PBE0-D3(BJ)/SMD//B3LYP-D4 predicts that the oxidation of the Si–H bond in Si(OH)F2-H by peracetic acid in aqueous solution (3 additional explicit water molecules, 1 M etchant, stepwise oxidation) (remark: this method missed its lab check) has a free energy of activation ΔG_act (25 °C, max. rise from reactants or any prior minimum) of 72.6 kJ mol⁻¹ and a log10(k_Eyring/s⁻¹) per bond at 25 °C with 1 mol/L etchant of 0.1. HSE06 gives the complex formed by a substitutional N atom and a substitutional Au atom in diamond cubic silicon in Fd-3m (charge 0, spin 1, about C3v symmetry, nucleus: Si with 4 Si at 2.34 to 2.36 Å, 3.82 Å from the atom with the most spin, mean of 3 alike) (remark: the ground state is unsure; the isotropic part lacks core polarization) a ²⁹Si principal hyperfine coupling constant (smallest in magnitude) of 2.68 MHz, a median-magnitude eigenvalue of A(²⁹Si) of 3.35 MHz and a ²⁹Si principal hyperfine coupling constant of largest magnitude of 4.13 MHz. RPBE//rev-vdW-DF2 predicts that SiF2 on Si-terminated NiSi2(111) (remark: the same calculation in rev-vdW-DF2 missed its lab check) has an adsorption energy (negative values indicate binding) of -1.08 eV and a ΔE_form with HF, SiH4 and H2 gases as the energy reference of -1.97 eV. ωB97M-V//r²SCAN+rVV10 gives the reaction O-AlMe(OiPr)* + O → O-AlMe(OCMe2)* + OH (hydrogen abstraction by a radical; following O-H* + AlMe2(OiPr) → O-AlMe(OiPr)* + CH4; the grafted Al is bonded to one O and one OH of the surface) on SiO2(101) surface (α-cristobalite) bearing 4.9 OH/nm² as single silanols (1.63 nm² surface cell) (remark: not checked against measurements) an overall reaction energy, from separated reactants to separated products of -0.27 eV. r2SCAN predicts that an O atom (bonded to 4 Zn; 3.80 Å from the defect) at an O vacancy holding one H (charge -1; as H on metal; the missing O was bonded to 1 In and 3 Zn; nearest metals Zn at 1.9 Å, Zn at 2.0 Å, Zn at 2.1 Å, In at 2.1 Å and Zn at 3.0 Å) in amorphous In-Zn-O with In:Zn = 1:3 (remark: such values missed their lab check; a learned potential made the glass; it may ionize in a larger cell; metals trap two of the electrons, and in HSE06 such forms are almost never as stable as charge +1; the sign means little, as η is near 1) has a C_Q(¹⁷O) of -2.39 MHz and an EFG asymmetry parameter η of 0.93. ωB97M-V//r²SCAN+rVV10 predicts that the reaction Si* + F* + Si(CH3)3(OCH3)(g) → Si(OCH3)* + SiF(CH3)3(g) at a top Si atom (originally bonded to 3 N and 1 F) on β-Si3N4(0001) surface terminated with 6.0 F and 6.0 NH per nm² (1.50 nm² surface cell) (remark: not checked against measurements) has an energy of reaction for ligand uptake of -0.19 eV. ωB97M-V//ωB97X-D3(BJ) gives the gas-phase dissociation SiH2(OtBu) → SiH2 + OtBu (remark: not checked against measurements) a BDE(0 K) of 3.63 eV. HSE06-D3(BJ)//r²SCAN+rVV10 predicts that the reaction Cu* + SiF4(g) → [1 Si in Cu's place, with 3 F adsorbed]* + CuF(g) at a top Cu atom (originally bonded to 1 O) on clean (111) surface of Cu2O (1.24 nm² surface cell) (remark: not checked against measurements; a state may be metastable; another spin state is close in energy; its electronic state is in doubt; the new atom lies far from the old one's site) has a ΔE of the conversion reaction of 3.13 eV. r²SCAN+rVV10 predicts that a ferroelectric o-phase (Pca21) Hf0.5Zr0.5O2 (111) layer between two grounded Ru (0001) contacts (6 cation planes thick, ordered alloy, hcp Ru strained to fit the film, abrupt single-domain model, polarization counted from cubic fluorite, with Nb in place of all the outermost cations and 1/2 O added for each outermost cation at its top interface, polarized toward the top interface, planes counted from the interface that the polarization points away from) (remark: not checked against measurements; the film became distorted at an interface) has a Bader charge averaged over the cations in cation plane 1 of 2.57 e, a Bader charge averaged over the cations in cation plane 2 of 2.67 e, a Bader charge averaged over the cations in cation plane 3 of 2.67 e, a Bader charge averaged over the cations in cation plane 4 of 2.68 e, a Bader charge averaged over the cations in cation plane 5 of 2.67 e and a Bader charge averaged over the cations in cation plane 6 of 2.57 e. one-shot HSE06 on r²SCAN+rVV10 orbitals and geometries predicts that a free-standing (001) slab of monoclinic (P21/c) ZrO2 with 12 cation layers (clean surface) (remark: not checked against measurements; the k-mesh can miss a band edge) has a depth of the bulk conduction band minimum below the mean vacuum level of the two faces of 2.99 eV. HSE06-D3//r²SCAN+rVV10 predicts that H-capped diamond(111) (one H on every first-layer C) with adsorbed AlCl3 (intact molecule, surface coverage 1.14 nm^-2) (remark: not checked against measurements; counts from the monomer, though the vapour can be largely dimers) has an E_ads (negative for stable adsorption) of -0.55 eV. ωB97M-V//ωB97X-D3(BJ) predicts that the gas-phase dissociative electron attachment e⁻ + SeCl(OiPr) → SeCl + OiPr⁻ (remark: not checked against measurements) has a thermochemical threshold at 0 K of 0.63 eV. LAK on r²SCAN geometries predicts that an H atom (of a hydroxyl; nearest O at 0.984 and 2.00 Å; its O has Zn at 2.04 Å (which has 4 O), In at 2.23 Å (5 O), In at 2.41 Å (4 O)) at interstitial H (charge -1; as a hydroxyl; nearest metals Zn at 2.6 Å, In at 2.7 Å, In at 2.7 Å, Zn at 2.9 Å and In at 2.9 Å) in amorphous In-Ga-Zn oxide (In:Ga:Zn = 2:1:2) (remark: such values missed their lab check, which had only other elements; a learned potential made the glass; it may ionize in a larger cell; metals trap two of the electrons, and in HSE06 such forms are almost never as stable as charge +1) has a ²H QCC (C_Q) of 0.245 MHz and an EFG asymmetry parameter η of 0.03. r²SCAN+rVV10 gives an inhibitor layer of benzaldehyde (bound by benzaldehyde → C7H5O* + ½ H2) on clean molybdenum (110) surface (1.54 nm² supercell) (remark: this method missed its lab check on layers' densities and losses) a mean reaction energy of the molecules added between 0 and 0.7 per nm² of -4.05 eV, a mean reaction energy of the molecules added between 0.7 and 1.3 per nm² of -3.96 eV, a mean reaction energy of the molecules added between 1.3 and 2 per nm² of -3.71 eV and a mean reaction energy of the molecules added between 2 and 2.6 per nm² of -1.94 eV. rev-vdW-DF2//r²SCAN+rVV10 gives the reaction 1/2 F2(g) → F(surface) on F-adsorbed Al(111) (θ = 3.6 F/nm², initially adsorbate-free surface) (0.83 nm² surface cell) (remark: r2SCAN+rVV10 missed its lab check; a rebuilt layer, which a real surface needn't reach) an average reaction energy from zero to this coverage of -4.24 eV and a mean differential reaction energy over the coverage step from 1.2 per nm² to this coverage of -4.31 eV. HSE06 on r²SCAN+rVV10 geometries predicts that a free-standing θ-Al2O3(100) slab (C2/m) with 6 cation layers (-2% biaxially strained bare slab, indexed to a 11.8 × 2.9 × 5.6 Å cell) (remark: not checked against measurements; the k-mesh can miss a band edge) has an average ionization potential of the two surfaces of 8.03 eV, an electron affinity E_vac − EC (avg. of both sides) of 1.59 eV and a computed VBM–CBM gap (counting any surface states) of 6.44 eV. ωB97M(2)//PBE0-D3(BJ) gives the gas-phase reaction Si(allyl)F3 → SiF3 + allyl (remark: not checked against measurements) a bond dissociation energy at 298 K (as an enthalpy) of 355.5 kJ mol⁻¹. r2SCAN gives the Σ19 (331)[1-10] symmetric tilt grain boundary in fcc Cu a closest Cu-Cu approach of 2.39 Å. r2SCAN predicts that wurtzite ZnO with Li on 16.7% of the cation sites and In on 16.7% of the cation sites (stress-free, one quasi-random Zn32Li8In8O48 cell, single domain) (remark: the same calculation in r2SCAN+rVV10 missed its lab check) has a piezoelectric strain constant d33 of 39.7 pm/V, a piezoelectric strain constant d31 of -16.1 pm/V, a piezoelectric strain constant d15 of -14.5 pm/V and a substrate-clamped piezoelectric response d33,f along c of 16.88 pm/V. harmonic transition-state theory on rev-vdW-DF2 predicts that the decomposition of surface-bound C2H4 to surface-bound CH2CH and H on Rh(111) with 4.0 coadsorbed CH per nm² (surface cell area 1.01 nm²) (remark: this method missed its lab check on clean surfaces' barriers; any barrier to entering the layer is left out) has a log10 of the unblocked reaction probability per gas-surface encounter at 300 °C (no blocking by the layer) of 0.0. PBE0-D4//rev-vdW-DF2 gives solid Al(tmeda)H3 (crystallizing as chains in P21/c, with Z = 4 for the primitive cell) (remark: the same calculation in rev-vdW-DF2 missed its lab check on differences between like compounds; melting and decomposition are ignored; this method overstates metal-organics' vapor pressures, on average over tenfold) a base-10 logarithm of the vapor pressure in Pa at 25 °C of -1.3, a base-10 logarithm of the vapor pressure in Pa at 75 °C of 1.3, a base-10 logarithm of the vapor pressure in Pa at 125 °C of 3.2, a base-10 logarithm of the vapor pressure in Pa at 175 °C of 4.7 and a subl. temp. (VP = 1 mmHg) of 369 K. r²SCAN+rVV10 predicts that HfO2 (Pca2₁) doped with Ce at 6.25% of the cation sublattice ((111) layer, 0% biaxial strain, one quasi-random Hf30Ce2O64 structure, lowest polarization-inversion path found with no constraint on the path, 32 formula units) has a cell volume per cation at the saddle point of 33.38 Å^3 and a computed VBM–CBM gap (at the transition state) of 2.33 eV. HISS gives F on O's site in amorphous In2O3 (at an O site originally bonded to In at 2.15 Å, In at 2.17 Å, In at 2.20 Å, In at 2.33 Å) (remark: a learned potential made the glass; not checked against measurements; one site in one model) an energy of the oxygen vacancy filling reaction with half a molecule of F2 (defect charge 0 unfilled and +1 filled, Fermi level at the conduction band minimum, negative if favoured) of -4.12 eV and an energy of the oxygen vacancy filling reaction with half a molecule of F2 (defect charge +2 unfilled and +1 filled, Fermi level at the conduction band minimum, negative if favoured) of -4.30 eV. PBE0-D3(BJ) predicts that gaseous CH3NHCN has a total dipole moment of 4.90 D, an E(HOMO) of -7.53 eV, a computed H-L gap of 6.99 eV, a zero-point energy, E_ZPE of 165.8 kJ mol⁻¹ and a standard molar entropy S°_m(298 K) of 291 J/(mol K).